DFT results

Formula & Symmetry & Functional & Result \\
\hline
Ge3 In1 Te1 & P6$_3$mc & HSE06 & complexity factor of the electrons in HSE06 1.5; electron mass in HSE06, in the lightest direction 0.07 mₑ; electron mass in HSE06, in the heaviest direction 1.16 mₑ; least vertical distance from the electrons' band to the next, near its edge, in HSE06 0.00 eV; assured complexity factor of the electrons in HSE06 1.5; assured density-of-states mass of the electrons in HSE06 0.13 mₑ \\
rock-salt SnTe & Fm-3m & HSE06 & complexity factor of the electrons in HSE06 2.8; electron mass in HSE06, in the lightest direction 0.14 mₑ; electron mass in HSE06, in the heaviest direction 0.14 mₑ; least vertical distance from the electrons' band to the next, near its edge, in HSE06 0.37 eV; assured complexity factor of the electrons in HSE06 2.8; assured density-of-states mass of the electrons in HSE06 0.27 mₑ \\
Ga1 N1 O1 Zn1 & R3m & HSE06 & complexity factor of the electrons in HSE06 1; electron mass in HSE06, in the lightest direction 0.21 mₑ; electron mass in HSE06, in the heaviest direction 0.23 mₑ; assured complexity factor of the electrons in HSE06 1; assured density-of-states mass of the electrons in HSE06 0.22 mₑ; least vertical distance from the electrons' band to the next, near its edge, in HSE06, up to 5 eV 4.05 eV \\
chalcopyrite CdSiAs$_2$ & - & HSE06 & complexity factor of the electrons in HSE06 0.9; electron mass in HSE06, in the lightest direction 0.08 mₑ; electron mass in HSE06, in the heaviest direction 0.10 mₑ; least vertical distance from the electrons' band to the next, near its edge, in HSE06 0.22 eV; assured complexity factor of the electrons in HSE06 0.9; assured density-of-states mass of the electrons in HSE06 0.09 mₑ \\
Sc1 Se2 & C2/m & HSE06 & complexity factor of the electrons in HSE06 2.4; electron mass in HSE06, in the lightest direction 0.27 mₑ; electron mass in HSE06, in the heaviest direction 1.05 mₑ; least vertical distance from the electrons' band to the next, near its edge, in HSE06 0.69 eV; assured complexity factor of the electrons in HSE06 2.4; assured density-of-states mass of the electrons in HSE06 0.83 mₑ \\
Ca3 Hf1 N6 Sn2 & P$\bar{3}$m1 & HSE06 & complexity factor of the electrons in HSE06 5.4; electron mass in HSE06, in the lightest direction 0.43 mₑ; electron mass in HSE06, in the heaviest direction 8.11 mₑ; least vertical distance from the electrons' band to the next, near its edge, in HSE06 1.77 eV; assured complexity factor of the electrons in HSE06 5.4; assured density-of-states mass of the electrons in HSE06 1.94 mₑ \\